interstitial O$_{2}$ in low-density a-InGaZnO$_{4}$ (4.75 g/cm³), at a site beside a void where it rests at charge 0 as a triplet O2 molecule, with O bonded to no metal, and O bonded to Zn at 2.49 Å by HISS (remark: a learned potential made the glass; not checked against measurements, and a related check on crystals missed; one site in one model) -> (0/-2) thermodynamic transition level below the conduction band edge 0.54 eV, (0/-1) thermodynamic transition level below the conduction band edge 1.00 eV, (-1/-2) thermodynamic transition level below the conduction band edge 0.08 eV